{"compound": "hcp Fe", "space_group": "P63/mmc", "system": "(11-20) surface, 7.3 Å film", "method": "DFT-PBEsol", "remark": "doubtful", "workfunction [eV]": 4.55, "observed": "Fe (phase not stated): work function = 4.5 eV (value at 0 K)"}
{"compound": "PdAg3(100) slab", "space_group": "I4/mmm", "system": "4.1 Å film", "method": "DFT-PBE", "workfunction [eV]": 4.64}
{"compound": "AuInSn2(110) slab", "space_group": "P4/mmm", "system": "4.8 Å film", "method": "DFT-PBE", "workfunction [eV]": 4.25}
{"compound": "HfMoCN(11-20) slab", "space_group": "P3m1", "system": "9.0 Å film", "method": "DFT-r2SCAN", "workfunction [eV]": 4.09}
{"compound": "hcp Sr", "space_group": "P63/mmc", "system": "(10-10) surface, 3.6 Å film", "method": "r2SCAN+D4", "workfunction [eV]": 2.57, "observed": "Sr (Fm-3m): work function = 2.7 eV (approximate value, photoelectric)"}
{"compound": "W2Mo(010) slab", "space_group": "Fmmm", "system": "4.5 Å film", "method": "DFT-PBE", "workfunction [eV]": 4.49}
{"compound": "orthorhombic osmium diboride(100) slab", "system": "8.7 Å film", "method": "DFT-r2SCAN", "workfunction [eV]": 5.05}
{"compound": "ScCd3(0001) slab", "space_group": "P6_3/mmc", "system": "9.6 Å film", "method": "DFT-r2SCAN", "workfunction [eV]": 3.97}
{"compound": "rock-salt hafnium nitride(001) slab", "system": "11.3 Å film", "method": "DFT-PBE", "workfunction [eV]": 2.33, "observed": "HfN (Fm-3m): work function = 3.7 eV"}
{"compound": "IrPtSi2(100) slab", "space_group": "Pmn2_1", "system": "3.5 Å film", "method": "WC", "workfunction [eV]": 4.73}
{"compound": "niobium diselenide", "system": "As atom occupying a Se lattice site in a sheet, under -0.75% of biaxial strain in its plane, 4.17% As", "method": "DFT (LDA)", "workfunction [eV]": 5.70}
{"compound": "MnP-type platinum silicide(010) slab", "system": "5.4 Å film", "method": "DFT-PBEsol", "workfunction [eV]": 4.88, "observed": "PtSi (Pnma): work function = 5.4 eV (approximate mid-value of reported values)"}
{"compound": "KMgBi", "system": "slab cut parallel to the (100) plane, about 7 Å thick (on the ordered crystal's own axes), with Hg for the outermost K", "method": "PBE+rVV10L", "workfunction [eV]": 4.36}
{"compound": "B2 ScRu", "space_group": "Pm-3m", "system": "(110) surface, 18.2 Å film", "method": "DFT-PBE", "workfunction [eV]": 4.08}
{"compound": "Zr2NbN3(10-10) slab", "space_group": "P-3m1", "system": "5.5 Å film", "method": "DFT-PBE", "workfunction [eV]": 3.17}
{"compound": "indium phosphide", "system": "slab cut parallel to the (110) plane, about 8 Å thick, with Ga for the outermost In", "method": "AM05", "workfunction [eV]": 5.09}
{"compound": "gray antimony (Sb)", "system": "(0001) surface, 7.4 Å film", "method": "DFT-PBE", "workfunction [eV]": 4.38, "observed": "Sb (rhombohedral, R-3m): work function = 4.6 eV"}
{"compound": "L11 CuNi", "space_group": "R-3m", "system": "(11-20) surface, 8.7 Å film", "method": "DFT (LDA)", "workfunction [eV]": 4.85}
{"compound": "Mn3Ir", "space_group": "P63/mmc", "system": "(0001) surface, 8.1 Å film", "method": "DFT-PBE", "remark": "doubtful", "workfunction [eV]": 4.97}
{"compound": "Mn2SbPSe6", "space_group": "R3", "system": "isolated sheet, 1 layer", "method": "rVV10", "workfunction [eV]": 5.03}
{"compound": "NiAg", "space_group": "Pm-3m", "system": "(110) surface, 8.5 Å film", "method": "DFT-PBE", "workfunction [eV]": 4.49}
{"compound": "rock-salt scandium monosulfide(110) slab", "space_group": "Fm-3m", "system": "14.6 Å film", "method": "DFT-PBEsol", "workfunction [eV]": 3.13}
{"compound": "RuNiGeSi(010) slab", "space_group": "Pmn2_1", "system": "11.0 Å film", "method": "DFT-r2SCAN", "workfunction [eV]": 4.54}
{"compound": "molybdenum dioxide", "system": "slab cut parallel to the (100) plane, about 9 Å thick, with S for the outermost O", "method": "PW91", "workfunction [eV]": 5.44}